hexagonal aluminium nitride (AlN) in P6$_3$mc, (10$\bar{1}$0) cleavage through a layer of substitutional Sc on Al sites, B4 structure, planar density of scandium atoms 1.62/nm², equivalent to 1 in 4 primitive cells of the plane, zero net cell charge, atomic layers 1.79 Å apart at the cleavage plane, each half ending in Al and N by DFT (r2SCAN) (remark: not checked against measurements; may depend on the slab's thickness) -> E$_{seg}$ per Sc atom (bulk → relaxed cleavage surface, negative values weaken cohesion) -1.04 eV, relaxed (W$_{sep}$ − W$_{sep}$,pure)/W$_{sep}$,pure -5.6 %, relaxed work of separation W$_{sep}$ (both surfaces combined) 4.57 J/m^2
cubic copper (Cu) in Fm$\bar{3}$m, (111) cleavage through a layer of substitutional Sc on Cu sites, Sc coverage 4.52 atoms nm⁻² or 1 per 4 primitive 1×1 cells, no net cell charge, cleavage through a 2.06 Å interlayer gap by r2SCAN+rVV10 on r2SCAN geometries (remark: the same calculation in r2SCAN missed its lab check) -> E$_{seg}$ per Sc atom (bulk → relaxed cleavage surface, negative values weaken cohesion) -0.96 eV, relaxed (W$_{sep}$ − W$_{sep}$,pure)/W$_{sep}$,pure -18.6 %
Al in Fm-3m, cleavage through a sheet of Sc on Al sites in the (111) plane, 3.63 Sc per nm² or 1 per 4 primitive cells of the plane, neutral cell, cut between atomic planes 2.30 Å apart by PBEsol on rescaled r2SCAN geometries (remark: the same calculation in r2SCAN missed its lab check) -> E$_{seg}$ per Sc atom (bulk → relaxed cleavage surface, negative values weaken cohesion) 0.18 eV, relaxed (W$_{sep}$ − W$_{sep}$,pure)/W$_{sep}$,pure 5.2 %